Simulation summary

We ran HSE06 ΔSCF on r²SCAN+rVV10 geometries on a surface Hf atom (bonded to 7 O; 3.3 Å below the surface's top heavy atom; one of 2 alike) of amorphous HfO2 with 6.7 OH per nm² (remark: its lab check passed, but had no case like this; one small patch, and a learned potential made the glass; its calibration, in a metal, may not carry over; less sure for a transition metal in a compound) and found that its core-level Hf 4f7/2 binding energy (from the vacuum level, calibrated to one measured line) is 20.72 eV.

We ran RPBE on rescaled r²SCAN geometries on a free-standing [111] NW (diameter 0.93 nm) of scandium trialuminide (Al3Sc) [Pm-3m] (28 atoms/cell, cell formula Al21Sc7, 300 K, I ∥ wire axis) (remark: not checked against measurements; the k-mesh may miscount a channel; run without spin, though it may be magnetic) and found that its ballistic conductance is 2.43 G₀, its ballistic conductance per cross-sectional area is 0.272 ×10¹⁵ S/m², its ratio to the bulk's ballistic conductance per area is 0.508 and its ratio to the bulk's conductivity (at the same constant relaxation time) is 0.156.

When gaseous Zn(NHtBu)⁻ (singlet, anion of: (tert-butylamido)zinc) is calculated with ωB97X-D3(BJ), the Zn-N distance is 2.025 Å.

We ran RPBE on L12 Al3Lu [Pm-3m] (remark: not checked against measurements) and found that its electron-phonon coupling constant λ is 0.328, its transport electron-phonon coupling constant λ_tr is 0.332 and its logarithmic average phonon energy ω_log is 21.0 meV.

We ran scalar-relativistic LDA on the isolated neutral Li–C diatomic system (lowest-energy state found, with respect to the isolated atoms) (remark: not checked against measurements) and found that its interaction energy (0.05 Å apart) is 3907.4 eV, its interaction energy (0.07 Å apart) is 2527.5 eV, its interaction energy (0.1 Å apart) is 1548.2 eV, its interaction energy (0.125 Å apart) is 1118.7 eV, its interaction energy (0.15 Å apart) is 845.4 eV and its interaction energy (0.2 Å apart) is 521.1 eV.

We ran r2SCAN on (O2)_i in amorphous In–Ga–Zn–O (In:Ga:Zn = 1:3:6) (next to a cavity, relaxed structure at charge 0: triplet-state O2, first O not metal-bound, second O bound to Zn at 2.43 Å, E_F = E_C, O2 gas reference) (remark: a learned potential made the glass; not checked against measurements, and a related check on crystals missed; without dispersion; one site in one model) and found that its formation energy (charge 0) is 0.67 eV, its formation energy (charge -1) is 0.30 eV and its formation energy (charge -2) is 0.04 eV.

We ran r2SCAN on an In atom (bonded to 6 O; 3.84 Å from the defect) at an O vacancy (charge 0; the missing O was bonded to 4 In; nearest metals In at 2.1 Å, In at 2.2 Å, In at 2.6 Å, In at 2.7 Å and Zn at 3.3 Å) in amorphous In-Zn oxide (In:Zn = 5:1) (remark: such values missed their lab check, which had only other elements; a learned potential made the glass; the structure isn't a minimum in HSE06) and found that its quadrupole coupling C_Q of ¹¹⁵In is 190 MHz and its field-gradient asymmetry η is 0.64.

When the reaction cyclo[C(CH2)CHCHCHCH]* → cyclo[C(CH)CHCHCHCH]* + H* on Si-terminated PtSi(011) (axes b < a < c) is calculated with harmonic transition-state theory on RPBE//rev-vdW-DF2, the log10 of the forward rate constant in s⁻¹ (200 °C) is -3.2, the log10 of the forward rate constant in s⁻¹ (300 °C) is -0.3, the log10 of the forward rate constant in s⁻¹ (400 °C) is 1.8, the log10 of the backward rate constant in s⁻¹ (300 °C, per site at unit coverages) is 2.1 and the log10 of the reaction probability per collision from the gas (300 °C) is -4.8.

We ran PBEsol on r²SCAN geometries on the intrinsic stacking fault on (111) in GaAs [F-43m] (under 3% compressive strain along the plane's normal, counting the work against that constant stress) and found that its step in an electron's potential energy across the fault (going towards the cation face) is -0.002 eV.

We ran HSE06 (partly with r²SCAN force constants) + T-matrix and Boltzmann transport on Fe replacing Si in 3C-silicon carbide (q = -1, S = 5/2, without phonon–carrier scattering, n_def = 1×10²⁰ cm⁻³) (remark: the same calculation in r2SCAN missed its lab check on dopants that give free carriers; the defect's scattering is probably a little low; leaves out scattering by the defect's spin or reorientation; may not be converged in the phonon mesh) and found that its lattice thermal conductivity at 200 K is 413 W/(m K), its lattice thermal conductivity at 400 K is 208 W/(m K) and its lattice thermal conductivity at 600 K is 145 W/(m K).

We ran HSE06 on an In vacancy with added 3 H near the interface of amorphous Al2O3 on amorphous In3GaZn2O8 (2.3 Å into the amorphous In3GaZn2O8 from interface 1) (remark: one site in one model; this method missed its lab check) and found that its isotropic O-17 hyperfine coupling of the atom with the most spin (charge state +3) is -57.1 MHz.

We ran HSE06 on cesium graphite (CsC8) [P6/mmm] (cell and coordinates from the r²SCAN meta-GGA) and found that its ballistic conductance per area (across the (0001) plane) is 0.0782 ×10¹⁵ S/m², its ballistic conductance per area (across the (10-10) plane) is 0.397 ×10¹⁵ S/m², its ballistic conductance per area (across the (11-20) plane) is 0.414 ×10¹⁵ S/m² and its ballistic conductance per area (across the (10-11) plane) is 0.329 ×10¹⁵ S/m².

We ran PBEsol ΔSCF on r²SCAN geometries on a complex of F replacing O and a Ge vacancy in rutile germania (charge -3, atom: F with 2 Ge at 1.90 to 1.91 Å, part of the defect) (remark: such values missed their lab check, which had only other elements) and found that its core-level F 1s binding-energy shift (relative to F on O's site at charge +1) is -2.10 eV.

We ran one-shot HSE06 on r²SCAN+rVV10 orbitals and geometries on a free-standing (210) film of 5 cation layers cut from brookite (Pbca) TiO2 (indexed on a 9.2 × 5.4 × 5.1 Å cell, bare) (remark: not checked against measurements; the k-mesh can miss a band edge) and found that its ionisation energy (mean of both faces) is 8.22 eV.

When amorphous gallium zinc oxide (Ga:Zn = 5:1) with self-trapped holes forming a peroxide defect of charge +2 (charge +2, as a peroxide ion, with O bonded to Ga at 1.92 Å, Ga at 2.28 Å, and O bonded to Ga at 1.85 Å, Ga at 2.02 Å) is calculated with r2SCAN (remark: a learned potential made the glass; the holes would rather be in the valence band), the O-O bond length is 1.497 Å, the highest harmonic wavenumber of the defect's atoms, with the host held is 868 cm-1 and the mean Bader charge of that O is -0.71 e.

When SiHMe3 adsorbed on a free monolayer of h-BN (coverage 0.74 per nm², intact) is calculated with r²SCAN+rVV10 (remark: not checked against measurements), the adsorption energy (negative if bound) is -0.30 eV.